Calculated properties

Crystal; Space group; Theory; Volume [Å³/atom]
Sr2CaSn2; P4/mbm; r2SCAN meta-GGA; 35.4